First-principles data

| Crystal | System | Method | Remark | ¹⁷O quadrupole coupling constant (C_Q) [MHz] |
|---|---|---|---|---|
| amorphous InGaZnO4 of low density (4.75 g/cm³) | O atom (bonded to 1 Ga and 2 Zn; 3.96 Å from the defect) at interstitial H (charge -1; as H on metal; nearest metals Zn at 1.6 Å, Zn at 1.7 Å, Ga at 3.7 Å, In at 3.8 Å and Zn at 3.9 Å) | LAK on r2SCAN geometries | such values missed their lab check; a learned potential made the glass; usually not the lowest form at this charge; includes a lasting rearrangement of the glass | 5.44 |